Crystal; Space group; System; Functional; Remark; Result
Ga3As2Sb; P6_3mc, hexagonal; lattice parameters set to Al3As2Sb values; HSE06 hybrid DFT; -; calculated band gap 0.26 eV
Mn6N; P-31m, trigonal; -; r2SCAN+rVV10; -; volume 9.7 Å³ per atom
VKCl6; R-3, rhombohedral; -; DFT-LDA; -; lowest optical phonon at the zone centre (negative if imaginary) 70.14 cm⁻¹
In6PSb5; C222, orthorhombic; shear strain of +6.75% between the [100] and [010] directions; DFT (PBEsol); -; "energy relative to the unstrained cell 13.24 meV/atom; shear stress 1.937 GPa"
RbH2I; Pmmn, orthorhombic; lattice parameters set to CsH2I values; DFT (PBEsol); -; calculated smallest direct gap 4.353 eV
TiZr5O6; P-6, hexagonal; -; MACE-MPA-0 (machine-learned potential); -; "highest zone-centre vibration of the computed cell 536.4 cm⁻¹; energy of mixing from TiO and ZrO in the P-62m structure -7.989 meV/atom"
D03 AlFe3; -; (111) biaxial strain, ε = +2.4%; LAK; -; volume 13.3 Å³ per atom
V2Ti2CN3; Cmmm, orthorhombic; -; HSE06 hybrid DFT; -; volume 9.0 Å³ per atom
BaB2SiSe6; P1, triclinic; -; M05-2X; -; calculated smallest direct gap 5.679 eV
ZnHgMgSe3; P3m1, trigonal; (11-20) biaxial strain, ε = -2%; Hartree-Fock; without LO-TO splitting; highest zone-center phonon frequency 310 cm⁻¹
Ca2MgF6; P-31m, trigonal; -; r2SCAN meta-GGA; -; volume 13.4 Å³ per atom
MoPt2Co; P4/mmm; -; HSE06 hybrid DFT; -; "density of states within about 0.2 eV of the Fermi level 0.303 states/eV per atom; spin polarisation near the Fermi level -0.68 %; largest spin moment on one atom 2.429 μB; Poisson's ratio (Hill average) 0.272; longitudinal speed of sound in a polycrystal 5.049 km/s; transverse speed of sound in a polycrystal 2.826 km/s"
AuPd; P-6m2; -; HSE06 hybrid DFT; -; formation energy -0.08 eV per atom
Sc4Ba3O9; R-3, rhombohedral; (11-20) biaxial strain, ε = +1.5%; r2SCAN meta-GGA; without LO-TO splitting; highest zone-center phonon frequency 703 cm⁻¹
Mo2InTlO8; P-3m1, trigonal; -; r2SCAN meta-GGA; -; formation energy -1.95 eV per atom
HfWS2Te2; P3m1; -; rVV10; without LO-TO splitting; highest zone-center phonon frequency 306 cm⁻¹
Cr3Si-type PtTi3; -; (111) biaxial strain, ε = +2%; r2SCAN meta-GGA; -; "density of states within about 0.2 eV of the Fermi level 1.160 states/eV per atom; energy relative to the unstrained cell 7.275 meV/atom; mean in-plane stress, positive in tension 3.849 GPa"
orthorhombic BeSiN2; Pna21; +1.6% biaxial strain in the (001) plane, other dimensions held; r2SCAN meta-GGA; -; "energy relative to the unstrained cell 8.094 meV/atom; mean in-plane stress, positive in tension 9.373 GPa"
ReSeTe; P3m1, trigonal; lattice parameters set to CrSeTe values; r2SCAN+rVV10; without LO-TO splitting; highest zone-center phonon frequency 200 cm⁻¹
InScYN3; P3m1, trigonal; -3% equibiaxial strain in (0001), other strain components zero; DFT (PBEsol); -; "energy relative to the unstrained cell 36.28 meV/atom; mean in-plane stress, positive in tension -16.06 GPa"
YScN2; P-3m1, trigonal; -; HSE06 hybrid DFT; -; calculated band gap 0.93 eV
Pt2Ni2GeSi; P4mm; -; MACE-MPA-0 (machine-learned potential); -; volume 13.4 Å³ per atom
Mg2CuSn; F-43m; -; PET-MAD-S 1.6 (machine-learned potential); -; formation energy 0.07 eV per atom
Bi2Sr3O8; R-3m, rhombohedral; -; DFT (PBEsol); -; formation energy -1.77 eV per atom
AgY2RbS4; P-6m2, hexagonal; -; r2SCAN meta-GGA; -; formation energy -1.85 eV per atom
InCdCuS3; Cm, monoclinic; -; DFT-LDA; -; volume 21.5 Å³ per atom
Mg2Sr3BaSbAs3; Cm, monoclinic; -; HSE06 hybrid DFT; -; bulk modulus 39 GPa
Ga4P2AsSb; I-4, tetragonal; lattice parameters set to Al4P2AsSb values; r2SCAN meta-GGA; -; "mean distance to the nearest neighbour 2.423 Å; mean distance from the Ga site to its 4 nearest neighbours 2.469 Å"
Ga2Cu2ZrY; P-6m2, hexagonal; -; r2SCAN meta-GGA; -; density of states within about 0.2 eV of the Fermi level 0.748 states/eV per atom
Sn3SeS5; R3; -0.75% uniaxial strain along [11-20]; GW (G0W0 from r2SCAN); -; calculated band gap 2.29 eV
BeHF; I212121; -; HSE06+BSE; -; "binding energy of the lowest direct exciton 1.759 eV; energy of the lowest bright exciton 5.867 eV; refractive index at 589 nm with excitons 1.565"
Ga2Al2GeSb2Te; C2, monoclinic; -; DFT-LDA; -; mean electron effective mass 0.14 electron masses